Simulation summary

We ran r²SCAN+rVV10 on the etch step H(g) → H (on the site's neighbour Ge), with the surface's Ge-Ge parted (the first reaction of H• near the Ge-Ge back bond of (*Ge)(*Si)(*SiF)GeF) on Si0.5Ge0.5(100)-(2×1), with one F on each dimer atom (near the site: one Ge that starts bonded to Si at 2.37, Ge at 2.43, Ge at 2.45 and Ge at 2.45 Å, 1.22 nm² cell) (remark: one random arrangement of the alloy) and found that its ΔZPE_rxn (separated reactants → product) is 0.18 eV.

We ran r²SCAN+rVV10 on the reaction GaCl2* + H* → GaCl* + HCl(g) (elimination from an adsorbed fragment; the group's Cl leaves with the other site's H) at two bonded surface atoms (Al-H and N-GaCl2) on otherwise clean AlN(10-10) surface (calculated in a cell of 1.23 square nanometers) (remark: the surface rearranged as it relaxed) and found that its ZPE correction to the reaction energy, to the separated products is -0.05 eV.

We ran r²SCAN+rVV10 on the etch step *Ti + *I → TiI(g) (the Ti is an adatom, and takes I from the terrace) on Ti(0001) with 0.8×10¹⁴ cm⁻² I adsorbed on the terrace (simulation cell with a 1.19 nm² cross-section parallel to the surface) (remark: r2SCAN+rVV10's magnetism here may be an artefact; the open-shell product is less sure) and found that its ΔZPE of reaction with the products at infinite separation is -0.02 eV.

We ran r²SCAN+rVV10 on the etch step O2(g) → 2 O (each on 3 Ta) (O2 breaking its O-O bond) on bare θ-TaN(0001), ending in Ta (0.89 nm² cell) (remark: its electronic state is in doubt; the surface is metastable, as it has a lower form) and found that its ΔE_ZPE for the reaction, from isolated reactants to product is 0.07 eV.